First-principles data

VCuO2 [P6_3/mmc, hexagonal]
functional: DFT-r2SCAN
degree of spin polarisation of a current flowing in the best direction: 0.0 %
maximum altermagnetic spin splitting: 0.00 eV
average altermagnetic (AM) splitting of opposite-spin bands: 0.000 eV
energy of the lowest non-altermagnetic order relative to the lowest altermagnetic order: -51.2 meV per magnetic atom

MgCu2O4 [R-3m, rhombohedral]
functional: r²SCAN+rVV10
cell volume per atom: 9.7 Å^3/atom

AuLaO2 [Pmmn, orthorhombic]
functional: DFT-HSE06
calculated E_gap: 2.58 eV

NaLi3Cl4 [Pm-3m]
functional: PBE0
calculated E_gap: 7.98 eV

Pd2SeS2Cl [C2/m, monoclinic]
functional: r²SCAN+rVV10
cell volume per atom: 20.2 Å^3/atom

Li6BN3 [R-3m, rhombohedral]
functional: DFT-r2SCAN
total magnetic moment per atom: 0.00 μ_B/atom

Re2Ni3Ir4 [P4/mmm]
functional: DFT-r2SCAN
modulus of rigidity: 164 GPa
Young's modulus: 422 GPa

Al2VO3(OH)3 [Pnma]
functional: r²SCAN+U+rVV10
remark: the magnetic order is undecided
total magnetic moment per atom: 0.17 μ_B/atom